Simulation summary

Formula & System & Method & Remark & one third of the trace of the optical dielectric tensor \\
\hline
P21/c ZrO$_2$ with 6.25% of the cations replaced by La, charge-balanced by O vacancies at 1.56% site concentration & relaxed lattice parameters and positions (zero stress), one Zr$_{30}$La$_2$O$_{63}$ SQS, no configurational averaging & DFT-LDA & not checked against measurements & 5.28 \\
monoclinic (P21/c) HfO$_2$ with La on 12.5% and Ce on 6.25% of cation sites and compensating vacancies on 3.12% of O sites & relaxed lattice parameters and positions (zero stress), one Hf$_{26}$La$_4$Ce$_2$O$_{62}$ SQS, no configurational averaging & DFT (PBEsol) & not checked against measurements & 5.08 \\
Al-doped tetragonal (P42/nmc) Hf$_{0.5}$Zr$_{0.5}$O$_2$ with Al on 12.5% of cation sites and compensating vacancies on 3.12% of O sites & in-plane lattice fixed to the polar phase's (001) plane at +2% biaxial strain, most stable orientation of this phase, one Hf$_{14}$Zr$_{14}$Al$_4$O$_{62}$ special quasirandom structure & r2SCAN+rVV10 & not checked against measurements; the tetragonal cell is distorted, and is tetragonal only on average & 4.62 \\
ZrO$_2$ (polar orthorhombic, No. 29) doped with Ga and Ta on 12.5% and 12.5% of the cation sites respectively & relaxed lattice parameters and positions (zero stress), one Zr$_{24}$Ga$_4$Ta$_4$O$_{64}$ SQS, no configurational averaging & r2SCAN+rVV10 & not checked against measurements & 5.02 \\
Al-doped tetragonal (P42/nmc) HfO$_2$ with Al on 6.25% of cation sites and compensating vacancies on 1.56% of O sites & in-plane lattice fixed to the polar phase's (001) plane at 0% biaxial strain, most stable orientation of this phase, one Hf$_{30}$Al$_2$O$_{63}$ special quasirandom structure & r2SCAN+rVV10 & not checked against measurements; the tetragonal cell is distorted, and is tetragonal only on average & 4.61 \\
(Sc, V) co-doped monoclinic ZrO$_2$ (P21/c) with 6.25% Sc and 6.25% V on the cation sites & relaxed lattice parameters and positions (zero stress), one Zr$_{28}$Sc$_2$V$_2$O$_{64}$ SQS, no configurational averaging & r2SCAN+rVV10 & not checked against measurements & 5.07 \\
charge-compensated Y/Ti co-doped polar orthorhombic Hf$_{0.5}$Zr$_{0.5}$O$_2$ (Pca2_1) with Y on 12.5% and Ti on 6.25% of cation sites and vacancies on 3.12% of O sites & relaxed lattice parameters and positions (zero stress), one Hf$_{13}$Zr$_{13}$Y$_4$Ti$_2$O$_{62}$ SQS, no configurational averaging & HSE06 hybrid DFT & not checked against measurements; the polar phase is strongly distorted & 4.48 \\
Fe-doped tetragonal (P42/nmc) ZrO$_2$ with Fe on 12.5% of cation sites and compensating vacancies on 3.12% of O sites & relaxed lattice parameters and positions (zero stress), one Zr$_{28}$Fe$_4$O$_{62}$ SQS, no configurational averaging & DFT-LDA & not checked against measurements; the tetragonal cell is distorted, and is tetragonal only on average; the gap is narrow, which makes responses unsure & 5.83 \\
Mg-doped tetragonal (P42/nmc) ZrO$_2$ with Mg on 6.25% of cation sites and compensating vacancies on 3.12% of O sites & in-plane lattice fixed to the polar phase's (111) plane at 0% biaxial strain, most stable orientation of this phase, one Zr$_{30}$Mg$_2$O$_{62}$ special quasirandom structure & r2SCAN+rVV10 & not checked against measurements & 4.94 \\
P21/c ZrO$_2$ with 12.5% of the cations replaced by Gd, charge-balanced by O vacancies at 3.12% site concentration & relaxed lattice parameters and positions (zero stress), one Zr$_{28}$Gd$_4$O$_{62}$ SQS, no configurational averaging & r2SCAN+rVV10 & not checked against measurements & 4.74 \\
monoclinic (P21/c) ZrO2 with Te on 6.25% of the cation sites & stress-free, one quasi-random Zr30Te2O64 cell & DFT (PBEsol) & not checked against measurements & 5.45 \\
tetragonal (P42/nmc) ZrO2 & clamped to the polar phase's (011) plane at -1% biaxial strain, in its own lowest orientation & r2SCAN+rVV10 & not checked against measurements & 5.10 \\
Ta- and N-doped o-Hf$_{0.5}$Zr$_{0.5}$O$_2$ (Pca2₁), Ta on 6.25% of cation sites and N on 3.12% of anion sites & relaxed lattice parameters and positions (zero stress), one Hf$_{15}$Zr$_{15}$Ta$_2$O$_{62}$N$_2$ SQS, no configurational averaging & r2SCAN+rVV10 & not checked against measurements & 5.06 \\
P21/c Hf$_{0.5}$Zr$_{0.5}$O$_2$ with 18.8% of the cations replaced by Al, charge-balanced by O vacancies at 4.69% site concentration & relaxed lattice parameters and positions (zero stress), one Hf$_{13}$Zr$_{13}$Al$_6$O$_{61}$ SQS, no configurational averaging & DFT-LDA & not checked against measurements & 4.81 \\
monoclinic (P21/c) Hf0.5Zr0.5O2 with Dy on 12.5% of the cation sites and compensating vacancies on 3.12% of the O sites & stress-free, one quasi-random Hf14Zr14Dy4O62 cell & HSE06 hybrid DFT & not checked against measurements & 4.27 \\
Mn-doped polar orthorhombic Hf$_{0.5}$Zr$_{0.5}$O$_2$ (Pca2₁) with Mn on 6.25% of cation sites and charge-compensating vacancies on 3.12% of O sites & relaxed lattice parameters and positions (zero stress), one Hf$_{15}$Zr$_{15}$Mn$_2$O$_{62}$ SQS, no configurational averaging & DFT (PBEsol) & not checked against measurements & 5.34 \\
La-doped tetragonal (P42/nmc) ZrO$_2$ with La on 12.5% of cation sites and compensating vacancies on 3.12% of O sites & in-plane lattice fixed to the polar phase's (111) plane at -2% biaxial strain, most stable orientation of this phase, one Zr$_{28}$La$_4$O$_{62}$ special quasirandom structure & DFT-LDA & not checked against measurements; the tetragonal cell is distorted, and is tetragonal only on average & 5.45 \\
HfO$_2$ (polar orthorhombic, No. 29) doped with Sc and Ta on 6.25% and 6.25% of the cation sites respectively & relaxed lattice parameters and positions (zero stress), one Hf$_{28}$Sc$_2$Ta$_2$O$_{64}$ SQS, no configurational averaging & r2SCAN meta-GGA & not checked against measurements & 4.77 \\
Yb-doped tetragonal (P42/nmc) HfO$_2$ with Yb on 18.8% of cation sites and compensating vacancies on 4.69% of O sites & relaxed lattice parameters and positions (zero stress), one Hf$_{26}$Yb$_6$O$_{61}$ SQS, no configurational averaging & r2SCAN+rVV10 & not checked against measurements; the tetragonal cell is distorted, and is tetragonal only on average; nearer to cubic than to tetragonal & 4.59 \\
monoclinic (P21/c) HfO2 with La on 12.5% of the cation sites and W on 6.25% of the cation sites & stress-free, one quasi-random Hf26La4W2O64 cell & r2SCAN meta-GGA & not checked against measurements; the monoclinic phase is strongly distorted & 4.60 \\
t-phase Hf$_{0.5}$Zr$_{0.5}$O$_2$ (space group P42/nmc) with 6.25 cation% Si & in-plane lattice fixed to the polar phase's (001) plane at +1% biaxial strain, most stable orientation of this phase, one Hf$_{15}$Zr$_{15}$Si$_2$O$_{64}$ special quasirandom structure & DFT (PBEsol) & not checked against measurements; the tetragonal cell is distorted, and is tetragonal only on average & 5.15 \\
tetragonal (P42/nmc) HfO2 with Al on 3.12% of the cation sites and V on 3.12% of the cation sites & stress-free, one quasi-random Hf30AlVO64 cell & HSE06 hybrid DFT & not checked against measurements; the tetragonal cell is distorted, and is tetragonal only on average & 4.45 \\
50 cat% Zr-doped t-HfO$_2$ (P42/nmc) with dopants filling, one after another, neighboring cation layers normal to the polar-phase a axis & no external stress, supercell composition Hf$_{16}$Zr$_{16}$O$_{64}$ & HSE06 hybrid DFT & not checked against measurements & 4.60 \\
t-phase HfO$_2$ (space group P42/nmc) with 3.12 cation% Ti & relaxed lattice parameters and positions (zero stress), one Hf$_{31}$TiO$_{64}$ SQS, no configurational averaging & r2SCAN+rVV10 & not checked against measurements & 4.81 \\
t-phase ZrO$_2$ (space group P42/nmc) with 6.25 cation% Ce & in-plane lattice fixed to the polar phase's (001) plane at -1% biaxial strain, most stable orientation of this phase, one Zr$_{30}$Ce$_2$O$_{64}$ special quasirandom structure & r2SCAN meta-GGA & not checked against measurements & 5.20 \\
monoclinic (P21/c) ZrO2 with Al on 12.5% of the cation sites, Ge on 6.25% of the cation sites and compensating vacancies on 3.12% of the O sites & stress-free, one quasi-random Zr26Al4Ge2O62 cell & r2SCAN+rVV10 & not checked against measurements & 4.58 \\
Ce-doped monoclinic HfO$_2$ (P21/c) with 12.5% of the cations substituted and the dopants clustered on neighboring sites & no external stress, supercell composition Hf$_{28}$Ce$_4$O$_{64}$ & DFT-LDA & not checked against measurements & 5.30 \\
cation–anion co-doped tetragonal HfO$_2$ (P42/nmc) with Sc on 3.12% of cation sites and H on 1.56% of anion sites & relaxed lattice parameters and positions (zero stress), one Hf$_{31}$ScO$_{63}$H SQS, no configurational averaging & r2SCAN meta-GGA & not checked against measurements & 4.74 \\
Cd-doped tetragonal (P42/nmc) HfO$_2$ with Cd on 9.38% of cation sites and compensating vacancies on 4.69% of O sites & relaxed lattice parameters and positions (zero stress), one Hf$_{29}$Cd$_3$O$_{61}$ SQS, no configurational averaging & r2SCAN+rVV10 & not checked against measurements; the tetragonal cell is distorted, and is tetragonal only on average & 4.67 \\
t-phase ZrO$_2$ (space group P42/nmc) with 3.12 cation% Sn & relaxed lattice parameters and positions (zero stress), one Zr$_{31}$SnO$_{64}$ SQS, no configurational averaging & DFT-LDA & not checked against measurements & 5.58 \\
Ba-doped tetragonal (P42/nmc) Hf$_{0.5}$Zr$_{0.5}$O$_2$ with Ba on 6.25% of cation sites and compensating vacancies on 3.12% of O sites & in-plane lattice fixed to the polar phase's (001) plane at +2% biaxial strain, most stable orientation of this phase, one Hf$_{15}$Zr$_{15}$Ba$_2$O$_{62}$ special quasirandom structure & DFT-LDA & not checked against measurements; the tetragonal cell is distorted, and is tetragonal only on average & 5.21 \\
P-doped m-HfO$_2$ (space group P21/c), 12.5% P and 3.12% charge-compensating vacancies on the cation sites & relaxed lattice parameters and positions (zero stress), one Hf$_{27}$P$_4$O$_{64}$ SQS, no configurational averaging & r2SCAN meta-GGA & not checked against measurements & 4.23 \\